DFT results

## Ga₃P₂Sb in I4̄m2, No. 119, external pressure of 1.5 GPa
DFT-PBEsol results
V/N: 22.2 Å3/atom